Simulation summary

1. a shorted capacitor of tetragonal (P4mm) PbTiO3 (001) between Pt(001) electrodes, 17 cation planes thick, ending in PbO, fcc Pt strained to fit the film, abrupt single-domain model, with La in place of all the outermost cations at its top interface, polarized away from the top interface, planes counted from the interface that the polarization points away from: r2SCAN+rVV10 (remark: not checked against measurements) average Bader charge of the cations in cation plane 7 1.43 e, average Bader charge of the cations in cation plane 8 2.29 e, average Bader charge of the cations in cation plane 9 1.43 e, average Bader charge of the cations in cation plane 10 2.29 e, average Bader charge of the cations in cation plane 11 1.43 e, average Bader charge of the cations in cation plane 12 2.29 e
2. methyl-terminated OSG (SiCOH) with Me/Si ≈ 0.67 (Si27C18O45H54 cell), reaction Si-CH3 + H2S → Si-SH + CH4 of one molecule with one Si-CH3 bond, transition state of attack on Si bonded to 3 O and 1 C, at one 1.84 Å bond chosen for a low-energy TS, the leaving C linked to 3 H and 1 Si with angles of 109°, 112° and 112° to that bond: r2SCAN+rVV10 (remark: the glass is a bond-switching model) imaginary frequency (rest of the glass fixed) 528 cm⁻¹, Si–C distance for the scissile bond (attacked to departing atom) 2.19 Å, distance of the molecule's sulfur atom from the attacked silicon atom 2.70 Å, S(molecule)–H(transferred) distance 1.87 Å, distance of the transferred hydrogen atom from the leaving carbon atom 1.26 Å